## ordered In0.5Al0.5Sb (space group R3m)
PET-MAD-S 1.6 (machine-learned potential) results
volume: 32 A^3/atom